HSE06 predicts that vanadium (V, which isn't a vacancy) on In's site in bixbyite In2O3 in Ia-3 (charge 0, spin 1, on the In site with 6 O at a mean 2.19 Å, about C2 symmetry, nucleus: In with 6 O at 2.12 to 2.25 Å, 3.82 Å from the atom with the most spin, mean of 2 alike) has an e²Qq/h of ¹¹⁵In of -109 MHz, a nuclear quadrupole coupling asymmetry η of 0.79 and a local spin population from Voronoi analysis of 0.000 electrons.